[DFT-HSE06] A-lanthanum(III) oxide, silicon dopant on a lanthanum site neighboring a vacant oxygen site (SiLa–VO), in its lowest form at each charge (remark: not checked against measurements): dE_f/dε_∥ ((001) biaxial strain, tension positive, charge state +3, E_F = E_VBM) = 243 meV/%, strain derivative of the defect formation energy for uniaxial stress along [100] (tensile strain positive), charge state +3, E_F at the VBM, minimum over defect orientations = -33 meV/%, max. dE_f/dε over orientations (uniaxial stress ∥ [100], tensile ε > 0, q = +3, E_F = E_VBM) = 82 meV/%
[ωB97M-V//ωB97X-D3(BJ)] gas-phase dissociation TiH(NHMe)3⁺ (rearranged) → TiH(NHMe)2⁺ + NHMe (remark: not checked against measurements): 0 K dissociation energy = 3.93 eV
[DFT-r2SCAN] ZrN (Fm-3m), in shear on (111) along [11-2], other stresses relaxed (remark: past the first instability in r2SCAN): bond distance r_Zr–N (bond with the largest elongation, shear strain 28%) = 2.494 Å, bond distance r_Zr–N (bond with the largest elongation, shear strain 31.5%) = 2.529 Å, bond distance r_Zr–N (bond with the largest elongation, shear strain 35%) = 2.566 Å, bond distance r_Zr–N (bond with the largest elongation, shear strain 38.5%) = 2.606 Å, bond distance r_Zr–N (bond with the largest elongation, shear strain 42%) = 2.649 Å, bond distance r_Zr–N (bond with the largest elongation, shear strain 45.5%) = 2.695 Å
[RPA@PBEsol//r²SCAN+rVV10] AlMe2Cl adsorbed on Ru(0001), with a quarter layer of O in hcp hollows (2×2), coverage 0.99 per nm², intact (remark: not checked against measurements; counts from the monomer, though the vapour can be largely dimers): ΔE_ads (negative means binding) = -1.99 eV
[r²SCAN + Landauer transport] Au-rich antiphase boundary on (1 1 1) with displacement vector 1/2[1 0 0] in fluorite AuAl2 (remark: this method missed its lab check on pure metals' clean boundaries): areal resistance = 0.954 fΩ m², average reflection probability R = 41.9 %, Landauer–Büttiker conductance per unit area = 0.4389 ×10¹⁵ S/m²
[PBEsol ΔSCF on r²SCAN+rVV10 geometries] amorphous Al₂O₃ with 7.2 OH groups/nm², Cl atom (bonded to In, and to Al of the surface) of intact adsorbed InCl3, coverage 0.90 per nm² (remark: not checked against measurements; one small patch, and a learned potential made the glass; the surface is metastable, as it has a lower form; a bond of the surface opens): Cl 2p3/2 binding energy shift relative to Cl bonded to In in gas-phase InCl₃ = -2.38 eV
[transition-state theory on r²SCAN+rVV10] amorphous HfO2 with 6.7 OH per nm², H2O adsorbed on a full inhibitor layer of (diethylamino)trimethylsilane (bound by SiMe3(NEt2) + H* → SiC3H9* + C4H11N; 2.5 per nm²), 1.19 nm² cell, gas at 10 Pa (remark: this method missed its lab check on layers' densities and losses; one patch of a glass that a learned potential made): lg θ_eq for molecular adsorption at 250 °C, with no reactions considered = -4.4
[r²SCAN+rVV10] HfO₂ in the centrosymmetric orthorhombic Pbcn structure with tantalum substituting for 3.12% of the cations and nitrogen for 1.56% of the anions, stress-free, one quasi-random Hf31TaO63N cell: N effective coordination number = 2.5, mean N bond length = 1.993 Å
[HSE06 on r²SCAN+rVV10 geometries] HfO₂ in the tetragonal P42/nmc phase with 3.12% tin substitution on the cation sublattice, stress-free, one quasi-random Hf31SnO64 cell (remark: the same calculation in r2SCAN+rVV10 missed its lab check): energy above the polar orthorhombic phase (Pca2_1) = 72.9 meV per formula unit
[r²SCAN+rVV10//rev-vdW-DF2] adsorbed CHC(CF₃)O on Cu(111) (remark: the same calculation in rev-vdW-DF2 missed its lab check): formation energy referenced to gas-phase CH₄, H₂O, HF and H₂ = 5.72 eV
[DFT-HSE06] dangling orbital on nitrogen bridging two Si atoms close to where nitrided SiO₂ meets the (110) face of silicon, 0.2 Å into the Si from interface 2 (remark: one site in one model; one charge is only metastable; the defect moves or rebonds away from this site; this method failed its lab check): E_t − E_v (0/-1), Si = 1.39 eV, trap depth below the Si conduction band, 0/-1 transition = -0.26 eV, 0/-1 trap level above the valence band edge of amorphous SiO₂ = 5.03 eV, conduction band minimum of amorphous SiO₂ minus the (0/-1) charge transition level = 2.44 eV
[transition-state theory on HSE06-D3(BJ)//r²SCAN+rVV10] amorphous SiO2 with 4.1 OH per nm², reaction O-H* + TiI4 → O-TiI3* + HI, 1.45 nm² cell, gas at 10 Pa (remark: r2SCAN+rVV10 missed its lab check on sticking probabilities; a lower path may exist; one patch of a glass that a learned potential made; the slab has a lower form): Arrhenius activation energy at 250 °C, relative to the adsorbed state = 0.35 eV, log10 of the first-order rate constant for reaction of the adsorbed species, in s⁻¹, at 250 °C = 8.9, log10 of the back-reaction rate constant in s⁻¹ at 250 °C = 6.6, log10 of the reaction probability per surface collision at 250 °C = -0.2
[rev-vdW-DF2] *CH₃NC → *CH₃ + *CN on β-Mo₂N(001) (Mo/N-terminated) (remark: this method missed its lab check): activation energy from the adsorbed reactant = 1.33 eV
[ωB97M(2)//PBE0-D3(BJ)] gas-phase reaction SiH3(iPr) → SiH4 + propene (remark: not checked against measurements): enthalpy of activation, ΔH‡, at T = 298 K for one step = 338.2 kJ/mol
[harmonic transition-state theory on r²SCAN+rVV10//rev-vdW-DF2] the reaction Ti(N(CH3)2)* → Ti(CH3NCH2)* + H* on N/Ti-terminated TiN(100) (remark: the same calculation in rev-vdW-DF2 missed its lab check on barriers; the barrier may be too low, as DFT didn't follow the whole path): log10(k_1/s⁻¹), forward step, T = 200 °C = 7.5, log10(k_1/s⁻¹), forward step, T = 300 °C = 8.4, log10(k_1/s⁻¹), forward step, T = 400 °C = 9.1
[r²SCAN ΔSCF on r²SCAN+rVV10 geometries] bare NiSi(010), in the setting Pnma, whose b is the shortest axis, N atom (bonded to H and 2 C, and to Si of the surface) of intact adsorbed HNMe2, coverage 0.89 per nm² (remark: not checked against measurements; the thin slab distorts; the surface is metastable, as it has a lower form): core-level N 1s binding-energy shift (relative to N bonded to H and 2 C in gaseous HNMe2, after adding the adsorbate-free surface's work function) = 0.90 eV, initial-state part of the N 1s shift (relative to N bonded to H and 2 C in gaseous HNMe2, after adding the adsorbate-free surface's work function) = 3.88 eV, final-state (screening) part of the N 1s shift (relative to N bonded to H and 2 C in gaseous HNMe2, after adding the adsorbate-free surface's work function) = -2.98 eV
[ωB97M-V//ωB97X-D3(BJ)] the gas-phase abstraction RhCl3 + CH3 → RhCl2 + CH3Cl (remark: this method missed its lab check on activation energies; a ground state's spin is unsure): H(TS) − H(separated reactants) at 298 K on the quartet path = -55.3 kJ/mol
[ωB97M-V/SMD//B3LYP-D4] aqueous cleavage of the Ti-N bond of Ti(NH2)3-NHTi(NH2)3 (a cluster model of a nitrogen-rich nitride of Ti) by acid hydrolysis with H3O⁺, 3 further explicit waters, etchant at 1 mol/L, hydrolysis (remark: this method missed its lab check; the metal has fewer neighbors than in many solids, so may react far more easily than its film; the metal may hold too few waters; ωB97M-V's barriers on metals are below measured ones; forms with a further bridge, which can be much lower, were left out): ΔG‡ component at 25 °C from the electronic energy in vacuum = -22.5 kJ/mol, solvation part of ΔG_act (continuum model, T = 25 °C) = 74.2 kJ/mol, ZPE correction to the activation free energy at 25 °C = -4.5 kJ/mol, finite-temperature enthalpy correction to the Gibbs free energy barrier (without ZPVE) at 25 °C = -1.9 kJ/mol, −TΔS contribution to ΔG‡ at 25 °C = 4.9 kJ/mol
[RPBE//rev-vdW-DF2] the reaction AlH(CH3)2F* → Al(CH3)2F* + H* on Al-terminated Al3Ti(110): activation energy from the adsorbed reactant = 0.40 eV
[ωB97M-V//ωB97X-D3(BJ)] dissociative electron attachment to gas-phase MnOBr yielding Br⁻ and MnO (remark: not checked against measurements; spin-contaminated): 0 K thermochemical limit for the reaction = -0.03 eV
[r²SCAN + harmonic transition-state theory] tetragonal niobium trialuminide (I4/mmm), diffusion of interstitial oxygen, in the slowest direction, along [001] (remark: not checked against measurements): log10 of the diffusion coefficient in m²/s at 100 °C = -24.6, log10 of the diffusion coefficient in m²/s at 400 °C = -16.3, log10 of the diffusion coefficient in m²/s at 800 °C = -12.5, diffusion E_a (local Arrhenius slope, 400 °C) = 1.38 eV, log₁₀[D₀/(m² s⁻¹)] at 400 °C = -6.0
[optB88-vdW//rev-vdW-DF2] the reaction CH2* + O* → CH* + OH* on Mo(321) (remark: the same calculation in rev-vdW-DF2 missed its lab check): E_a relative to separately adsorbed reactants = 1.03 eV
[r²SCAN+rVV10] free-standing rutile (P42/mnm) GeO₂(100) slab with 10 cation layers, bare (remark: not checked against measurements): ECN of cation layer 1 from each surface, averaged over the two sides = 4.8, ECN of cation layer 2 from each surface, averaged over the two sides = 6.0, ECN of cation layer 3 from each surface, averaged over the two sides = 6.0, ECN of cation layer 4 from each surface, averaged over the two sides = 6.0, ECN of cation layer 5 from each surface, averaged over the two sides = 6.0
[harmonic transition-state theory on RPBE//rev-vdW-DF2] loss of one H from SiH₃OC(CH₃)(CHC(CH₃)(O))* to form SiH₂OC(CH₃)(CHC(CH₃)(O))* and H* on iridium (211) (remark: a lower, chelated state may have been missed; it probably has a faster way to split; the saddle is mainly another motion than the bond's breaking): log10(k_1/s⁻¹), forward step, T = 200 °C = 8.7, log10(k_1/s⁻¹), forward step, T = 300 °C = 9.3, log10(k_1/s⁻¹), forward step, T = 400 °C = 9.7